DFT results

ordered Zr0.5Hf0.5N (space group P-6m2)
functional: GGA-PBE
mean atomic volume: 11.9 A^3/atom

InGa3N3As (space group P3m1)
functional: GFN1-xTB (tight binding)
mean atomic volume: 16.3 A^3/atom

PdNiSi2 (space group Pmc21)
functional: PET-OMat-S (machine-learned potential)
mean atomic volume: 13.5 A^3/atom

Ge3SiO8 (space group C2/m), -2.4% uniaxial strain along [100]
functional: PBEsol+D3
mean atomic volume: 9.0 A^3/atom